transition-state theory on optB88-vdW//r2SCAN+rVV10 gives tetrakis(dimethylamido)hafnium adsorbed on a full inhibitor layer of 1-hexene (bound by BuCHCH2 → C6H11* + ½ H2; 3.4 per nm²) on W (110), bare (1.48 nm² cell) (remark: not checked against measurements; with estimated vibrations) an activation energy of non-dissociative desorption at 250 °C (Arrhenius) of 1.03 eV, a base-10 logarithm of the rate constant for desorption of the intact molecule in s⁻¹ at 150 °C of 6.8, a base-10 logarithm of the rate constant for desorption of the intact molecule in s⁻¹ at 250 °C of 9.2 and a base-10 logarithm of the rate constant for desorption of the intact molecule in s⁻¹ at 350 °C of 10.8. transition-state theory on optB88-vdW//r2SCAN+rVV10 predicts that bis(ethylcyclopentadienyl)ruthenium adsorbed on a full inhibitor layer of (diethylamino)trimethylsilane (bound by SiMe3(NEt2) → SiC7H18N* + ½ H2; 1.9 per nm²) on bare Ru(0001) (1.57 nm² cell) (remark: not checked against measurements; with estimated vibrations) has an activation energy of non-dissociative desorption at 250 °C (Arrhenius) of 0.70 eV, a base-10 logarithm of the rate constant for desorption of the intact molecule in s⁻¹ at 150 °C of 9.9, a base-10 logarithm of the rate constant for desorption of the intact molecule in s⁻¹ at 250 °C of 11.5 and a base-10 logarithm of the rate constant for desorption of the intact molecule in s⁻¹ at 350 °C of 12.6.